Computed values

La5PTe4 (I4/mmm)
functional: r2SCAN+rVV10
nearest neighbours (La–P): 2.89 Å
nearest neighbours (La–Te): 3.20 Å

Cs2RbNpBr6 (No. 14)
functional: r2SCAN+U
nearest neighbours (Np–Br): 2.90 Å
nearest neighbours (Rb–Br): 3.34 Å
nearest neighbours (Cs–Br): 3.64 Å

BaPd2Zn2 (Fddd)
functional: r²SCAN
nearest neighbours (Pd–Zn): 2.50 Å
nearest neighbours (Ba–Zn): 3.40 Å

SrTcCl6 (R-3)
functional: r2SCAN+rVV10
nearest neighbours (Tc–Cl): 2.36 Å
nearest neighbours (Sr–Cl): 2.92 Å

Zr2Mn12P7 (No. 174)
functional: r²SCAN
nearest neighbours (Mn–P): 2.29 Å
nearest neighbours (Zr–P): 2.77 Å

Ti3Au2In3 (No. 189)
functional: r²SCAN
nearest neighbours (Ti–Au): 2.78 Å
nearest neighbours (Au–In): 2.93 Å

La8AgAl2 (No. 71)
functional: r²SCAN
nearest neighbours (La–La): 2.91 Å
nearest neighbours (La–Al): 3.33 Å
nearest neighbours (La–Ag): 3.34 Å

LiThNS (No. 129)
functional: r²SCAN
nearest neighbours (Th–N): 2.33 Å
nearest neighbours (Li–S): 2.45 Å

Mg6Pd (No. 63)
functional: r²SCAN
nearest neighbours (Mg–Pd): 2.71 Å

Cs6H2BrF3 (C2/m)
functional: r2SCAN+rVV10
nearest neighbours (Cs–F): 2.92 Å
nearest neighbours (Cs–H): 3.16 Å
nearest neighbours (Cs–Br): 3.42 Å

RbCaPbF7 (No. 63)
functional: r²SCAN
nearest neighbours (Pb–F): 2.08 Å
nearest neighbours (Ca–F): 2.24 Å
nearest neighbours (Rb–F): 2.98 Å

Ag3MgF7 (C2/m)
functional: r²SCAN
nearest neighbours (Mg–F): 1.98 Å
nearest neighbours (Ag–F): 2.08 Å

Sr2Ca2Ni3C5 (No. 12)
functional: r²SCAN
nearest neighbours (C–C): 1.29 Å
nearest neighbours (Ni–C): 1.81 Å
nearest neighbours (Ca–C): 2.60 Å
nearest neighbours (Sr–C): 2.70 Å

Rb8O3Br2 (No. 186)
functional: r2SCAN+rVV10
nearest neighbours (Rb–O): 2.69 Å
nearest neighbours (Rb–Br): 3.26 Å

ScCuZn2 (No. 216)
functional: r²SCAN
nearest neighbours (Cu–Zn): 2.69 Å
nearest neighbours (Sc–Cu): 2.69 Å
nearest neighbours (Sc–Zn): 2.69 Å

LaSnBi3 (No. 57)
functional: r2SCAN+rVV10
nearest neighbours (Bi–Bi): 3.21 Å
nearest neighbours (Sn–Bi): 3.28 Å
nearest neighbours (La–Bi): 3.30 Å